formula & case & functional & remark & result \\
\hline
bare Re(0001) & ordered monolayer of the amine C10H6F17N (R-NH2 → RNH2*, R = 1H,1H,2H,2H-perfluorodecyl), 3.05 molecules per nm², 1 per cell & rev-vdW-DF2 & this kind of calculation missed its lab check & z$_{max}$(molecules) − z$_{max}$(uncoated surface), excluding H atoms 12.3 Å \\
interstitially incorporated Be in amorphous Ta$_{50}$Si$_{20}$N$_{30}$ & relaxed from the largest voids, mean over sites & PBEsol on r2SCAN geometries & the same calculation in r2SCAN missed its lab check; a learned potential made the glass; single hops understate the barrier to diffusion & energy barrier of the most facile single hop 0.93 eV; E$_{sol}$ at the saddle point of the easiest hop, referenced to bulk Be 0.95 eV \\